Compound	Symmetry	System	Theory	Result
CuAuO<sub>2</sub>	P6<sub>3</sub>/mmc, hexagonal	(10-10) surface plane, 7.7 Å thick film	HSE	density of states N(E) averaged over approximately E<sub>F</sub> ± 0.2 eV 0.205 states/eV per atom; electron spin polarization in an energy window around E<sub>F</sub> 30.49 %; highest spin moment of any atom 0.492 μB
Pt4Sn	I4/m	-	MS0	density of states N(E) averaged over approximately E<sub>F</sub> ± 0.2 eV 0.825 states/eV per atom
Au<sub>2</sub>SnSb<sub>2</sub>	R-3m, rhombohedral	(10-11) surface plane, 10.6 Å thick film	r2SCAN+D3(BJ)	density of states N(E) averaged over approximately E<sub>F</sub> ± 0.2 eV 0.403 states/eV per atom
SrIrCoO<sub>6</sub>	P312, trigonal	-	r²SCAN	density of states N(E) averaged over approximately E<sub>F</sub> ± 0.2 eV 0.524 states/eV per atom; Hill shear modulus 43.65 GPa; Young's modulus (Voigt–Reuss–Hill average) 115.4 GPa; single-crystal elastic constant C11 240.9 GPa; single-crystal elastic constant C12 133.0 GPa; single-crystal elastic constant C13 57.40 GPa
LiNi<sub>2</sub>Si	Fm-3m, cubic	(110) surface plane, 5.8 Å thick film	HSE	density of states N(E) averaged over approximately E<sub>F</sub> ± 0.2 eV 0.358 states/eV per atom
YPt<sub>3</sub>P	I4mm, tetragonal	(100) surface plane, 7.9 Å thick film	MS1	density of states N(E) averaged over approximately E<sub>F</sub> ± 0.2 eV 0.527 states/eV per atom
Au<sub>5</sub>Zn<sub>2</sub>Al<sub>2</sub>	C2/m, monoclinic	(010) surface plane, 6.5 Å thick film	GGA-PBEsol	density of states N(E) averaged over approximately E<sub>F</sub> ± 0.2 eV 0.332 states/eV per atom
ZrTiSi4	Pmma	(110) surface, 7.6 Å film	TM	density of states N(E) averaged over approximately E<sub>F</sub> ± 0.2 eV 0.370 states/eV per atom